First-principles data

Within DFT-r2SCAN, a (111)-oriented surface of δ-TiH2 (7.6 Å slab) is found to have a slab thickness between the outermost nuclei of 6.865 angstrom and a shortest interatomic distance d_min of 1.905 angstrom.
A (101)-oriented surface of MoSi2-type Au2Al (15.6 Å slab) was studied in DFT-r2SCAN (remark: doubtful), where its slab thickness between the outermost nuclei equals 14.21 angstrom.
The (100) surface of Pb4CdS5 (Immm) (8.2 Å film) was studied in DFT-r2SCAN, where its slab thickness between the outermost nuclei equals 6.541 angstrom and its shortest interatomic distance d_min equals 2.454 angstrom.
Within DFT-PBEsol, a (010)-oriented surface of YbNiC2 (Amm2) (4.5 Å slab) (remark: doubtful) is found to have a slab thickness between the outermost nuclei of 3.141 angstrom and a shortest interatomic distance d_min of 1.337 angstrom.
A (110)-oriented surface of Rb3CrH6 (Fm-3m) (9.3 Å slab) was studied in DFT-HSE06, where its slab thickness between the outermost nuclei equals 8.383 angstrom and its shortest interatomic distance d_min equals 1.733 angstrom.
The (110) surface of LiC2HO2 (P-1) (8.9 Å film) was studied in DFT-HSE06, where its slab thickness between the outermost nuclei equals 7.436 angstrom and its shortest interatomic distance d_min equals 1.083 angstrom.
A (10-10)-oriented surface of β-HCoO2 (5.8 Å slab) was studied in DFT-r2SCAN, where its slab thickness between the outermost nuclei equals 5.670 angstrom and its shortest interatomic distance d_min equals 0.974 angstrom.
A (010)-oriented surface of Rb2ZnAsH (P21/m) (8.4 Å slab) was studied in DFT-HSE06, where its slab thickness between the outermost nuclei equals 7.343 angstrom and its shortest interatomic distance d_min equals 1.572 angstrom.
Within DFT-r2SCAN, a (100)-oriented surface of beta-RbSiH3 (13.8 Å slab) is found to have a slab thickness between the outermost nuclei of 12.92 angstrom and a shortest interatomic distance d_min of 1.529 angstrom.
Within DFT-HSE06, a (010)-oriented surface of HfH2Se2 (C2/m) (11.4 Å slab) is found to have a slab thickness between the outermost nuclei of 9.930 angstrom and a shortest interatomic distance d_min of 0.745 angstrom.
The (100) surface of Y4Ga2O (I4/mmm) (9.0 Å film) was studied in DFT-r2SCAN (remark: doubtful: the cells may differ in a second way, such as a distortion that only some of them made, so their differences needn't come from the stated change), where its slab thickness between the outermost nuclei equals 7.708 angstrom.
A (0001)-oriented surface of hexagonal YH3O3 (P63/m) (8.7 Å slab) was studied in DFT-HSE06, where its slab thickness between the outermost nuclei equals 8.537 angstrom and its shortest interatomic distance d_min equals 0.959 angstrom.
Within DFT-HSE06, a (11-20)-oriented surface of SrHOCl (P63mc) (4.1 Å slab) is found to have a slab thickness between the outermost nuclei of 3.181 angstrom and a shortest interatomic distance d_min of 0.957 angstrom.
The (010) surface of RbBr2Cl (Cm) (5.1 Å film) was studied in DFT-PBEsol (remark: doubtful), where its slab thickness between the outermost nuclei equals 3.554 angstrom.
Within DFT-PBEsol, a (101)-oriented surface of PdFeOTe (P4/nmm) (10.5 Å slab) is found to have a slab thickness between the outermost nuclei of 10.15 angstrom and a shortest interatomic distance d_min of 1.885 angstrom.
Within DFT-r2SCAN, a (11-20)-oriented surface of Ag3Al4 (R-3m) (4.4 Å slab) is found to have a slab thickness between the outermost nuclei of 2.887 angstrom.
Within DFT-HSE06, the (111) surface of Li2PtH6 (Fm-3m) (7.6 Å film) is found to have a slab thickness between the outermost nuclei of 5.822 angstrom and a shortest interatomic distance d_min of 1.623 angstrom.
Within DFT-HSE06, a (010)-oriented surface of K2HSBr (P21/m) (9.6 Å slab) is found to have a slab thickness between the outermost nuclei of 8.259 angstrom and a shortest interatomic distance d_min of 1.344 angstrom.
A (110)-oriented surface of Ca3MgIn4 (P4/mmm) (10.5 Å slab) was studied in DFT-r2SCAN (remark: doubtful: the cells may differ in a second way, such as a distortion that only some of them made, so their differences needn't come from the stated change), where its slab thickness between the outermost nuclei equals 8.805 angstrom.
A (11-20)-oriented surface of SrAl2H2 (P-3m1) (6.8 Å slab) was studied in DFT-PBEsol, where its slab thickness between the outermost nuclei equals 4.496 angstrom and its shortest interatomic distance d_min equals 1.718 angstrom.
Within DFT-r2SCAN, a (110)-oriented surface of Ca3PbH2 (Cmcm) (6.9 Å slab) is found to have a slab thickness between the outermost nuclei of 5.772 angstrom and a shortest interatomic distance d_min of 2.197 angstrom.
A (100)-oriented surface of ordered Cs0.5Rb0.5HCl2 (I422) (3.6 Å slab) was studied in DFT-HSE06, where its slab thickness between the outermost nuclei equals 1.615 angstrom and its shortest interatomic distance d_min equals 1.555 angstrom.
Within DFT-HSE06, a (11-20)-oriented surface of SrNiH6 (R-3m) (7.0 Å slab) is found to have a slab thickness between the outermost nuclei of 6.778 angstrom and a shortest interatomic distance d_min of 1.478 angstrom.
The (001) surface of KHSeO3 (P-1) (11.7 Å film) was studied in DFT-HSE06, where its slab thickness between the outermost nuclei equals 9.958 angstrom and its shortest interatomic distance d_min equals 0.993 angstrom.
Within DFT-HSE06, a (110)-oriented surface of NaRaIrH6 (F-43m) (5.6 Å slab) is found to have a slab thickness between the outermost nuclei of 4.593 angstrom and a shortest interatomic distance d_min of 1.651 angstrom.
Within DFT-r2SCAN, a (100)-oriented surface of Fe3PtNi3 (I4mm) (6.4 Å slab) (remark: doubtful: the cell's symmetry or starting geometry may have kept it from a lower structure) is found to have a slab thickness between the outermost nuclei of 6.001 angstrom.
Within DFT-HSE06, the (100) surface of RbAuSeS2 (C2/c) (12.1 Å film) (remark: doubtful: the cells may differ in a second way, such as a distortion that only some of them made, so their differences needn't come from the stated change) is found to have a slab thickness between the outermost nuclei of 11.58 angstrom.
The (010) surface of K5H3F2 (C2/m) (7.7 Å film) was studied in DFT-r2SCAN, where its slab thickness between the outermost nuclei equals 5.873 angstrom and its shortest interatomic distance d_min equals 2.546 angstrom.
A (100)-oriented surface of KAuCl2 (C2/m) (12.2 Å slab) was studied in DFT-PBEsol (remark: doubtful), where its slab thickness between the outermost nuclei equals 9.982 angstrom.
The (11-20) surface of CaAlSiH (P3m1) (4.1 Å film) was studied in DFT-HSE06, where its slab thickness between the outermost nuclei equals 4.366 angstrom and its shortest interatomic distance d_min equals 1.675 angstrom.
The (100) surface of KHI2 (I4/mcm) (3.9 Å film) was studied in DFT-HSE06, where its slab thickness between the outermost nuclei equals 2.160 angstrom and its shortest interatomic distance d_min equals 1.911 angstrom.
Within DFT-HSE06, a (110)-oriented surface of Na2LiRhH6 (Fm-3m) (5.1 Å slab) is found to have a slab thickness between the outermost nuclei of 4.660 angstrom and a shortest interatomic distance d_min of 1.607 angstrom.